{"compound": "amorphous In-Ga-Zn oxide (In:Ga:Zn = 4:2:3)", "system": "Ga atom (bonded to 4 O at 1.83 to 1.90 Å) (the lower in coupling of 2 such), defect-free, quenched sample 3", "method": "r2SCAN with semicore states", "remark": "such values missed their lab check; a learned potential made the glass; the sign means little, as η is near 1", "C_Q (e²qQ/h) of ⁷¹Ga [MHz]": 9.6}
{"compound": "InGaZnO4 with an amorphous structure", "system": "Ga atom (neighbours O at 1.86, 1.88, 1.95, 2.01 and 2.02 Å; nearest metal Zn at 2.79 Å; 2.38 Å from the defect) at an O vacancy (charge +2; the missing O was bonded to 1 In, 2 Ga and 1 Zn; nearest metals In at 2.3 Å, Zn at 2.3 Å, Ga at 2.4 Å, Ga at 2.7 Å and Ga at 2.9 Å)", "method": "HSE06 on r2SCAN geometries", "remark": "such values missed their lab check; a learned potential made the glass; includes a lasting rearrangement of the glass", "C_Q (e²qQ/h) of ⁷¹Ga [MHz]": 13.7, "EFG asymmetry parameter η": 0.74}
{"compound": "amorphous oxide of In and Ga in the atomic ratio 1:5", "system": "Ga atom (bonded to 5 O; 2.54 Å from the defect) at interstitial H (charge +1; as a hydroxyl; nearest metals Ga at 2.5 Å, Ga at 2.5 Å, Ga at 2.7 Å, Ga at 2.8 Å and Ga at 3.1 Å)", "method": "r2SCAN", "remark": "such values missed their lab check; a learned potential made the glass", "C_Q (e²qQ/h) of ⁷¹Ga [MHz]": 10.7, "EFG asymmetry parameter η": 0.74}
{"compound": "amorphous Ga2O3", "system": "Ga atom (bonded to 5 O; 3.77 Å from the defect) at interstitial H (charge -1; as H on metal; nearest metals Ga at 1.6 Å, Ga at 2.8 Å, Ga at 2.9 Å, Ga at 3.0 Å and Ga at 3.2 Å)", "method": "HSE06 on r2SCAN geometries", "remark": "such values missed their lab check; a learned potential made the glass; usually not the lowest form at this charge", "C_Q (e²qQ/h) of ⁷¹Ga [MHz]": 18.7}